LaFeTh₂N₅ (space group No. 140) by r²SCAN → magnetic moment 0.0 Bohr magnetons per atom
Hf2WO4(PO4)2 (space group Pbcn) by r²SCAN → energy separation between the two highest valence bands 0.00 eV
Sc₂WRu₅B₂ (space group No. 127) by r²SCAN → per-atom electron population of the occupied Sc(3d) states 1.8, centre of gravity of the occupied Sc 3d states with respect to the Fermi energy -2.16 eV, per-atom electron population of the occupied W(5d) states 4.7, centre of gravity of the occupied W 5d states with respect to the Fermi energy -3.31 eV, per-atom electron population of the occupied Ru(4d) states 7.3, centre of gravity of the occupied Ru 4d states with respect to the Fermi energy -2.61 eV
Ca2AgGe (space group P4/mmm) by r²SCAN → closest Ca–Ag contact distance 3.15 Å, closest Ca–Ge contact distance 3.15 Å
Sc₅GaGe₂ (space group No. 140) by r²SCAN → spectral reflectance R(λ) at 450 nm 44 %, spectral reflectance R(λ) at 550 nm 41 %, spectral reflectance R(λ) at 633 nm 48 %, spectral reflectance R(λ) at 650 nm 50 %
V₅Mo₄Fe (space group No. 123) by r²SCAN → per-atom electron population of the occupied V(3d) states 3.9, centre of gravity of the occupied V 3d states with respect to the Fermi energy -1.78 eV, per-atom electron population of the occupied Mo(4d) states 5.4, centre of gravity of the occupied Mo 4d states with respect to the Fermi energy -2.25 eV, per-atom electron population of the occupied Fe(3d) states 6.7, centre of gravity of the occupied Fe 3d states with respect to the Fermi energy -2.82 eV
InGa2Sb3 (space group Cc) by r2SCAN+rVV10 shifted to the HSE06 gap → computed absorption onset relative to the band gap 0.09 eV, direct absorption onset at α = 10 μm⁻¹ 1.87 eV, α_dir(589 nm) 26 per μm, theoretical maximum power conversion efficiency of a 0.5 μm thick solar cell from direct absorption 19.4 %
HgHfCl₆ (space group No. 148) by r2SCAN with spin–orbit coupling → spin splitting of the valence band 0.00 meV, valence-band linear Rashba/Dresselhaus spin-splitting coefficient 0.00 eV Å, spin splitting Δ_CB 0.00 meV, conduction-band spin-splitting constant α 0.00 eV Å